compound, space group, functional, result
Pd-Cu-Au-In compound PdCuAuIn, F-43m, r²SCAN, V/N 16.1 A^3/atom
Sc-Zn-Ga compound Sc2ZnGa3, Fmmm, r²SCAN, R at λ = 450 nm 50 %; R at λ = 550 nm 51 %; R at λ = 633 nm 53 %; R at λ = 650 nm 53 %